DFT results

DFT-LDA run on Sr2CdSe2F2 [P-4m2] finished: V/N = 21 Å3/atom
DFT-LDA run on RbLiCl2 [P4/nmm], +1.6% uniaxial strain along [001] finished: calculated smallest direct gap = 4.755 eV
r2SCAN meta-GGA run on Zr3Si4C7 [R3m] finished: hole effective mass (harmonic mean over directions) = 1.682 m_e
HISS run on Nb-Rh-Bi compound NbRhBi [F-43m] finished: calculated E_gap = 0.0 eV
r2SCAN meta-GGA run on HfFe5 [F-43m], +1.2% uniaxial strain along [110] (remark: without LO-TO splitting) finished: highest optical phonon frequency at Γ = 405 cm-1
HISS+SOC run on Pd-Au-Sn compound Pd2AuSn2 [P-3m1] finished: V/N = 19 Å3/atom
r2SCAN meta-GGA run on Rb2Au6Se3S [Cm] finished: CBM effective mass = 0.36 m_e
LDA+U run on 3R delafossite YCuO2, (0001)-plane biaxial strain: +0.8% finished: calculated smallest direct gap = 3.338 eV
r2SCAN+D3(BJ) run on chalcopyrite AgAlTe2, (110)-plane biaxial strain: +0.8% finished: E_strain = 0.937 meV atom⁻¹, mean in-plane stress σ∥ (positive = tensile) = 0.623 GPa
r2SCAN+D3(BJ) run on Na2ZnSiSe4 [I-42m] finished: E_f = -1.0 eV/atom
r2SCAN meta-GGA run on aluminum niobium oxide AlNbO4 [F-43m] (remark: without LO-TO splitting) finished: highest optical phonon frequency at Γ = 1042 cm-1
DFT (PBEsol) run on Mg4TaNbN6 [Cm], +1.6% biaxial strain in the (100) plane finished: lowest optical phonon frequency at Γ (imaginary shown as negative) = 149.9 cm-1, ⟨ε∞⟩ = 5.526, mean long-wavelength refractive index = 2.351
r2SCAN meta-GGA run on beta-cristobalite SiO2 [I-42d], under uniaxial strain of +2% in the [110] direction, other dimensions fixed finished: E_strain = 0.698 meV atom⁻¹, uniaxial tensile stress (negative in compression) = 1.176 GPa
r2SCAN meta-GGA run on Y-Au-Ag compound Y3AuAg2 [P-3m1] finished: c-axis resistivity–mean free path product = 13.87 10⁻¹⁶ Ω m²
vdW-DF2 run on AuCd-type MoIr finished: electronic density of states near the Fermi level (within about 0.2 eV) = 0.793 states/eV per atom, Fermi velocity averaged over the Fermi surface = 5.112 10⁵ m/s
r2SCAN meta-GGA run on ordered Ta0.5Nb1.5CP [P3m1] finished: electronic density of states near the Fermi level (within about 0.2 eV) = 0.320 states/eV per atom